* magnesium cyanamide (I$\bar{4}$2d): r2SCAN shifted to the HSE06 gap ordinary refractive index at 589 nm 1.58, refractive index n$_{c}$ at 589 nm 2.03
* In2SnO5 (Cmcm): r2SCAN shifted to the HSE06 gap refractive index along the a axis at 589 nm 1.92, RI at 589 nm (along b) 1.95, refractive index n$_{c}$ at 589 nm 1.96
* CrPaGe$_{2}$O$_{8}$ (I$\bar{4}$m2): r2SCAN+U shifted to the HSE06 gap ordinary refractive index at 589 nm 2.14, refractive index n$_{c}$ at 589 nm 2.11
* strontium arsenide (I$\bar{4}$2d): r2SCAN+rVV10 shifted to the HSE06 gap ordinary refractive index at 589 nm 3.13, refractive index n$_{c}$ at 589 nm 3.04
* KNaAuBi (P21/m): r2SCAN shifted to the HSE06 gap + spin-orbit coupling RI at 589 nm (along b) 3.06, refractive index for 589 nm light polarised at an angle of 7° to the a-axis 3.16, refractive index at 589 nm nearly normal to the ab plane 4.32
* BiAsN (Cm): r2SCAN+rVV10 shifted to the HSE06 gap index of refraction at 589 nm for light polarized perpendicular to the ab-plane 3.03, refractive index along the a axis at 589 nm 4.11, RI at 589 nm (along b) 4.17
* Li$_{2}$CuPdF$_{6}$ (P1): r2SCAN shifted to the HSE06 gap refractive index at 589 nm in a direction 52° from the b axis 1.62, refractive index for 589 nm light polarised at an angle of 32° to the a-axis 1.66, n at 589 nm along the indicatrix axis 28° from the crystallographic c axis 1.67
* CsTlGeI$_{4}$ (I4mm): r2SCAN+rVV10 shifted to the HSE06 gap ordinary refractive index at 589 nm 3.04, refractive index n$_{c}$ at 589 nm 2.55
* C$_{24}$H$_{27}$NO$_{6}$ (P1): r2SCAN+rVV10 shifted to the HSE06 gap refractive index at 589 nm in a direction 36° from the b axis 1.67, refractive index for 589 nm light polarised at an angle of 32° to the a-axis 1.76, n at 589 nm along the indicatrix axis 25° from the crystallographic c axis 1.99
* antimony trisulfide (P2$_{1}$/m): r2SCAN+rVV10 shifted to the HSE06 gap n at 589 nm along the indicatrix axis 32° from the crystallographic c axis 3.38, refractive index for 589 nm light polarised at an angle of 28° to the a-axis 5.20, RI at 589 nm (along b) 6.60; vs lab value: Sb2S3 (Pnma): refractive index = 3.308 (at 1550 nm, crystalline state, ellipsometry)
* RbBeCl$_{3}$ (C2/m): r2SCAN+rVV10 shifted to the HSE06 gap refractive index for 589 nm light polarised at an angle of 43° to the a-axis 1.65, n at 589 nm along the indicatrix axis 44° from the crystallographic c axis 1.67, RI at 589 nm (along b) 1.67
* BiCuO$_{2}$ (R$\bar{3}$m): r2SCAN shifted to the HSE06 gap + spin-orbit coupling ordinary refractive index at 589 nm 2.64, refractive index n$_{c}$ at 589 nm 2.43
* Ho$_{2}$(C$_{2}$O$_{4}$)(HPO$_{3}$)$_{2}$·4H$_{2}$O (P$\bar{1}$): r2SCAN shifted to the HSE06 gap refractive index at 589 nm in a direction 46° from the b axis 1.56, refractive index at 589 nm in a direction 44° from the b axis 1.62, n at 589 nm along the indicatrix axis 34° from the crystallographic c axis 1.67
* LiTlZnTe2 (C2/m): r2SCAN+rVV10 shifted to the HSE06 gap refractive index along the a axis at 589 nm 3.22, RI at 589 nm (along b) 3.46, index of refraction at 589 nm for light polarized perpendicular to the ab-plane 3.63
* GeTa$_{2}$O$_{6}$ (Cc): r2SCAN shifted to the HSE06 gap n at 589 nm along the indicatrix axis 41° from the crystallographic c axis 2.28, RI at 589 nm (along b) 2.30, refractive index for 589 nm light polarised at an angle of 41° to the a-axis 2.40
* PmYCl3 (C2/m): r2SCAN+rVV10 shifted to the HSE06 gap RI at 589 nm (along b) 2.34, refractive index for 589 nm light polarised at an angle of 21° to the a-axis 1.73, n at 589 nm along the indicatrix axis 48° from the crystallographic c axis 2.67
* K2U(BO3)2 (R-3m): r2SCAN+U shifted to the HSE06 gap ordinary refractive index at 589 nm 1.76, refractive index n$_{c}$ at 589 nm 1.68
* AgHg$_{2}$BS$_{4}$ (Pmn2$_{1}$): r2SCAN shifted to the HSE06 gap refractive index along the a axis at 589 nm 2.93, RI at 589 nm (along b) 2.93, refractive index n$_{c}$ at 589 nm 3.19
* C$_{16}$H$_{13}$NO$_{4}$ (P$\bar{1}$): r2SCAN+rVV10 shifted to the HSE06 gap n at 589 nm along the indicatrix axis 49° from the crystallographic c axis 1.64, refractive index at 589 nm for light polarized in a second direction, also 49° from c 2.05, refractive index at 589 nm in a direction 35° from the b axis 2.23
* Ca$_{3}$Pb(CO$_{3}$)$_{4}$ (R32): r2SCAN shifted to the HSE06 gap ordinary refractive index at 589 nm 1.78, refractive index n$_{c}$ at 589 nm 1.60
* α-potassium holmium double tungstate: r2SCAN shifted to the HSE06 gap n at 589 nm along the indicatrix axis 65° from the crystallographic c axis 2.07, refractive index for 589 nm light polarised at an angle of 24° to the a-axis 2.12, RI at 589 nm (along b) 2.12
* CoMnP$_{4}$O$_{12}$ (C2/c): r2SCAN+U shifted to the HSE06 gap refractive index for 589 nm light polarised at an angle of 40° to the a-axis 1.62, RI at 589 nm (along b) 1.63, n at 589 nm along the indicatrix axis 11° from the crystallographic c axis 1.64
* Rb3Pa2UAs6 (C2/m): r2SCAN+rVV10 shifted to the HSE06 gap index of refraction at 589 nm for light polarized perpendicular to the ab-plane 3.00, refractive index along the a axis at 589 nm 3.98, RI at 589 nm (along b) 4.03
* BaB$_{2}$Se$_{6}$ (Cmce): r2SCAN shifted to the HSE06 gap refractive index along the a axis at 589 nm 2.60, RI at 589 nm (along b) 2.50, refractive index n$_{c}$ at 589 nm 2.56